Simulation summary

DFT-r2SCAN run on non-crystalline Ga2O3, O atom (bonded to 3 Ga; 3.20 Å from the defect) at an O vacancy holding one H (charge +1; as H on metal; the missing O was bonded to 3 Ga; nearest metals Ga at 1.7 Å, Ga at 2.5 Å, Ga at 2.6 Å, Ga at 3.6 Å and Ga at 3.6 Å) (remark: not checked against measurements; a learned potential made the glass; includes a lasting rearrangement of the glass; without the cell's charged background, about 0.2 eV higher per unit of positive charge; with the core hole its sign may differ) finished: O 1s XPS binding energy shift (initial-state approximation) referenced to the mean of all O sites in the defect-free film = 0.13 eV, initial-state oxygen 1s core-electron binding energy minus that of the same atom without the defect = 0.11 eV
DFT-r2SCAN run on amorphous mixed oxide of indium, gallium and zinc in the atomic proportions 3:1:2, O atom (neighbours Zn at 1.95 Å (which has 4 O), Ga at 1.96 Å (5 O), Zn at 1.97 Å (4 O), Zn at 2.07 Å (4 O)), defect-free quenched configuration #7 (remark: not checked against measurements; a learned potential made the glass) finished: O 1s XPS binding energy shift (initial-state approximation) referenced to the mean of all O sites in the defect-free film = 0.44 eV
DFT-r2SCAN run on amorphous mixed oxide of indium, gallium and zinc in the atomic proportions 1:1:2, O atom (bonded to 2 In and 1 Zn; 2.87 Å from the defect) at interstitial H (charge -1; as a hydroxyl; nearest metals Ga at 2.5 Å, In at 2.7 Å, Ga at 2.8 Å, In at 3.0 Å and Zn at 3.1 Å) (remark: not checked against measurements; a learned potential made the glass; the structure isn't a minimum in HSE06; metals trap two of the electrons, and in HSE06 such forms are almost never as stable as charge +1; includes a lasting rearrangement of the glass; without the cell's charged background, about 0.2 eV higher per unit of positive charge; with the core hole its sign may differ) finished: O 1s XPS binding energy shift (initial-state approximation) referenced to the mean of all O sites in the defect-free film = -0.10 eV, initial-state oxygen 1s core-electron binding energy minus that of the same atom without the defect = 0.38 eV
DFT-r2SCAN run on non-crystalline In2O3, O atom (bonded to 3 In; 3.38 Å from the defect) at interstitial H (charge -1; as a hydroxyl; nearest metals In at 2.6 Å, In at 2.7 Å, In at 3.0 Å, In at 3.1 Å and In at 3.2 Å) (remark: not checked against measurements; a learned potential made the glass; it may ionize in a larger cell; metals trap two of the electrons, and in HSE06 such forms are almost never as stable as charge +1; includes a lasting rearrangement of the glass; without the cell's charged background, about 0.2 eV higher per unit of positive charge; with the core hole its sign may differ) finished: O 1s XPS binding energy shift (initial-state approximation) referenced to the mean of all O sites in the defect-free film = -0.24 eV, initial-state oxygen 1s core-electron binding energy minus that of the same atom without the defect = -0.35 eV
DFT-r2SCAN run on gallium zinc oxide (amorphous, 5 Ga per 1 Zn), O atom (bonded to 2 Ga and 1 Zn; 3.93 Å from the defect) at interstitial H (charge -1; as H on metal; nearest metals Ga at 1.7 Å, Ga at 2.0 Å, Ga at 2.2 Å, Ga at 2.7 Å and Ga at 2.9 Å) (remark: not checked against measurements; a learned potential made the glass; usually not the lowest form at this charge; without the cell's charged background, about 0.2 eV higher per unit of positive charge; with the core hole its sign may differ) finished: O 1s XPS binding energy shift (initial-state approximation) referenced to the mean of all O sites in the defect-free film = -0.33 eV, initial-state oxygen 1s core-electron binding energy minus that of the same atom without the defect = 0.03 eV
DFT-r2SCAN run on a-InGaZnO4 cooled at a rate of 270 × 10¹² K/s, O atom (neighbours Ga at 1.89 Å (which has 4 O), In at 2.15 Å (6 O), In at 2.30 Å (5 O), In at 2.37 Å (4 O); 2.45 Å from the defect) at interstitial H (charge -1; as H on metal; nearest metals In at 1.9 Å, In at 1.9 Å, Zn at 2.9 Å, Ga at 3.1 Å and Zn at 3.7 Å) (remark: not checked against measurements; a learned potential made the glass; usually not the lowest form at this charge; without the cell's charged background, about 0.2 eV higher per unit of positive charge; with the core hole its sign may differ) finished: O 1s XPS binding energy shift (initial-state approximation) referenced to the mean of all O sites in the defect-free film = -0.09 eV, initial-state oxygen 1s core-electron binding energy minus that of the same atom without the defect = -0.47 eV
DFT-r2SCAN run on amorphous mixed oxide of indium, gallium and zinc in the atomic proportions 2:2:1, O atom (bonded to 2 In and 2 Zn; 3.11 Å from the defect) at interstitial H (charge -1; as a hydroxyl; nearest metals Ga at 2.4 Å, Zn at 2.6 Å, Zn at 2.6 Å, In at 2.8 Å and Ga at 2.9 Å) (remark: not checked against measurements; a learned potential made the glass; it may ionize in a larger cell; metals trap two of the electrons, and in HSE06 such forms are almost never as stable as charge +1; without the cell's charged background, about 0.2 eV higher per unit of positive charge; with the core hole its sign may differ) finished: O 1s XPS binding energy shift (initial-state approximation) referenced to the mean of all O sites in the defect-free film = -0.16 eV, initial-state oxygen 1s core-electron binding energy minus that of the same atom without the defect = 0.01 eV
DFT-r2SCAN run on indium gallium oxide (amorphous, 1 In per 5 Ga), O atom (bonded to 3 Ga; 2.75 Å from the defect) (the higher in shift of 2 such) at an O vacancy holding one H (charge -1; as H on metal; the missing O was bonded to 3 Ga; nearest metals Ga at 1.6 Å, In at 1.8 Å, Ga at 2.1 Å, Ga at 3.1 Å and Ga at 3.4 Å) (remark: not checked against measurements; a learned potential made the glass; metals trap two of the electrons, and in HSE06 such forms are almost never as stable as charge +1; without the cell's charged background, about 0.2 eV higher per unit of positive charge; with the core hole its sign may differ) finished: O 1s XPS binding energy shift (initial-state approximation) referenced to the mean of all O sites in the defect-free film = 0.11 eV, initial-state oxygen 1s core-electron binding energy minus that of the same atom without the defect = 0.27 eV
DFT-r2SCAN run on indium zinc oxide (amorphous, 2 In per 1 Zn), O atom (bonded to 2 In and 2 Zn; 2.80 Å from the defect) at an O vacancy (charge 0; the missing O was bonded to 2 In and 2 Zn; nearest metals In at 1.7 Å, Zn at 2.2 Å, In at 2.4 Å, Zn at 2.6 Å and Zn at 3.3 Å) (remark: not checked against measurements; a learned potential made the glass; with the core hole its sign may differ) finished: O 1s XPS binding energy shift (initial-state approximation) referenced to the mean of all O sites in the defect-free film = -0.04 eV, initial-state oxygen 1s core-electron binding energy minus that of the same atom without the defect = 0.31 eV
DFT-r2SCAN run on amorphous In-Ga-Zn oxide (In:Ga:Zn = 1:3:2), O atom (bonded to 1 In and 2 Zn; 4.00 Å from the defect) at interstitial H (charge +1; as a hydroxyl; nearest metals Ga at 2.5 Å, In at 2.6 Å, Zn at 2.7 Å, Ga at 2.9 Å and Ga at 3.3 Å) (remark: not checked against measurements; a learned potential made the glass; without the cell's charged background, about 0.2 eV higher per unit of positive charge; with the core hole its sign may differ) finished: O 1s XPS binding energy shift (initial-state approximation) referenced to the mean of all O sites in the defect-free film = -0.92 eV, initial-state oxygen 1s core-electron binding energy minus that of the same atom without the defect = 0.04 eV
DFT-r2SCAN run on amorphous In-Zn oxide (In:Zn = 1:1), O atom (bonded to 3 In; 2.88 Å from the defect) at interstitial H (charge +1; as a hydroxyl; nearest metals In at 2.5 Å, In at 2.6 Å, In at 2.9 Å, In at 3.2 Å and Zn at 3.2 Å) (remark: not checked against measurements; a learned potential made the glass; includes a lasting rearrangement of the glass; without the cell's charged background, about 0.2 eV higher per unit of positive charge; with the core hole its sign may differ) finished: O 1s XPS binding energy shift (initial-state approximation) referenced to the mean of all O sites in the defect-free film = -0.20 eV, initial-state oxygen 1s core-electron binding energy minus that of the same atom without the defect = -0.09 eV
DFT-r2SCAN run on amorphous mixed oxide of indium, gallium and zinc in the atomic proportions 1:2:1, O atom (bonded to 2 In, 1 Ga and 1 Zn; to 1 In, 1 Ga and 1 Zn without the defect; 2.42 Å from the defect) at an O vacancy holding one H (charge +1; as H on metal; the missing O was bonded to 1 In, 2 Ga and 1 Zn; nearest metals Zn at 1.9 Å, In at 2.0 Å, Ga at 2.4 Å, Ga at 2.9 Å and Ga at 3.2 Å) (remark: not checked against measurements; a learned potential made the glass; includes a lasting rearrangement of the glass; without the cell's charged background, about 0.2 eV higher per unit of positive charge; with the core hole its sign may differ) finished: O 1s XPS binding energy shift (initial-state approximation) referenced to the mean of all O sites in the defect-free film = -0.34 eV, initial-state oxygen 1s core-electron binding energy minus that of the same atom without the defect = 0.21 eV
DFT-r2SCAN run on amorphous mixed oxide of indium, gallium and zinc in the atomic proportions 2:1:1, O atom (bonded to 1 In, 1 Ga and 1 Zn; 3.97 Å from the defect) at an O vacancy holding one H (charge +1; as H on metal; the missing O was bonded to 1 Ga and 2 Zn; nearest metals Ga at 1.9 Å, Zn at 2.0 Å, Zn at 2.8 Å, Zn at 3.0 Å and Zn at 3.3 Å) (remark: not checked against measurements; a learned potential made the glass; without the cell's charged background, about 0.2 eV higher per unit of positive charge; with the core hole its sign may differ) finished: O 1s XPS binding energy shift (initial-state approximation) referenced to the mean of all O sites in the defect-free film = -0.39 eV, initial-state oxygen 1s core-electron binding energy minus that of the same atom without the defect = -0.27 eV
DFT-r2SCAN run on indium gallium oxide (amorphous, 2 In per 1 Ga), O atom (bonded to 1 In and 2 Ga; 2.58 Å from the defect) at an O vacancy holding two H (charge +2; as one H on metal and a hydroxyl; the missing O was bonded to 3 In and 1 Ga; nearest metals In at 2.1 Å, Ga at 2.1 Å, In at 2.4 Å, In at 2.6 Å and In at 3.3 Å) (remark: not checked against measurements; a learned potential made the glass; without the cell's charged background, about 0.2 eV higher per unit of positive charge; with the core hole its sign may differ) finished: O 1s XPS binding energy shift (initial-state approximation) referenced to the mean of all O sites in the defect-free film = 0.13 eV, initial-state oxygen 1s core-electron binding energy minus that of the same atom without the defect = -0.02 eV
DFT-r2SCAN run on amorphous mixed oxide of indium, gallium and zinc in the atomic proportions 2:1:2, O atom (bonded to 1 In, 1 Ga and 2 Zn; 3.65 Å from the defect) at interstitial H (charge -1; as a hydroxyl; nearest metals Ga at 2.5 Å, Ga at 2.6 Å, Zn at 2.7 Å, Zn at 2.7 Å and Zn at 3.0 Å) (remark: not checked against measurements; a learned potential made the glass; it may ionize in a larger cell; metals trap two of the electrons, and in HSE06 such forms are almost never as stable as charge +1; includes a lasting rearrangement of the glass; without the cell's charged background, about 0.2 eV higher per unit of positive charge; with the core hole its sign may differ) finished: O 1s XPS binding energy shift (initial-state approximation) referenced to the mean of all O sites in the defect-free film = 0.13 eV, initial-state oxygen 1s core-electron binding energy minus that of the same atom without the defect = -0.02 eV
DFT-r2SCAN run on gallium zinc oxide (amorphous, 2 Ga per 1 Zn), O atom (bonded to 2 Ga and 1 Zn; 2.96 Å from the defect) at an O vacancy holding one H (charge +1; as H on metal; the missing O was bonded to 2 Ga and 1 Zn; nearest metals Ga at 1.8 Å, Zn at 2.0 Å, Ga at 2.5 Å, Zn at 3.1 Å and Ga at 3.3 Å) (remark: not checked against measurements; a learned potential made the glass; without the cell's charged background, about 0.2 eV higher per unit of positive charge; with the core hole its sign may differ) finished: O 1s XPS binding energy shift (initial-state approximation) referenced to the mean of all O sites in the defect-free film = 0.20 eV, initial-state oxygen 1s core-electron binding energy minus that of the same atom without the defect = 0.09 eV